r2SCAN+rVV10 run on chlorinated m-HfO2(-111) with 9.2 Cl/nm², top Hf atom (originally bonded to 4 O and 3 Cl), periodic surface cell, 1.31 nm² in area (remark: includes the strain of a crowded layer) finished: Bader charge on Hf = 2.63 e, shortest surface bond of the Hf atom = 2.01 angstrom